DFT results

## ordered HgS₀.₂Te₀.₈ in I4/mmm
PET-MAD-S 1.6 (machine-learned potential) results
lowest zone-center optical phonon frequency (negative if imaginary): -31.47 1/cm

## ordered Cd₀.₈Zn₀.₂Te in R3m
Stillinger-Weber (force field) results
elastic stiffness c44: 17.21 GPa
ν_VRH: 0.307
longitudinal sound velocity vl (polycrystalline): 3.502 km s⁻¹
transverse sound velocity vt of the polycrystalline aggregate: 1.847 km s⁻¹
θD from elastic constants: 192.2 K

## hafnium zirconium tin oxide (Hf₂ZrSnO₈) in Pmm2
MACE-MPA-0 (machine-learned potential) results
V/N: 11.5 Å3/atom

## Y2PdCdSn4 in P4/mmm
TPSS results
remark: doubtful: it includes the strain energy of another functional's geometry
enthalpy of formation: -0.60 eV per atom

## MgCdSSe in R3m, -2.4% uniaxial strain along [0001]
PET-OMat-S (machine-learned potential) results
lowest zone-center optical phonon frequency (negative if imaginary): 46.73 1/cm

## Ba2SrHf3O9 in P4/mmm
PBE results
ρ: 7.894 g/cm^3
mean nearest-neighbor separation: 2.255 angstrom
cell length a: 4.180 angstrom
cell parameter along the c axis: 12.54 angstrom
avg. NN distance at the Sr site (12 neighbors): 2.925 angstrom

## Ru-Mo compound RuMo in P6̄m2
PBEsol results
ρ: 11.46 g/cm^3
mean nearest-neighbor separation: 2.709 angstrom
cell length a: 2.738 angstrom
cell parameter along the c axis: 4.399 angstrom
avg. NN distance at the Mo site (12 neighbors): 2.723 angstrom

## ordered In₀.₅Ga₀.₅Te in I222, +1% biaxial strain in the (100) plane
PBE results
V/N: 31.4 Å3/atom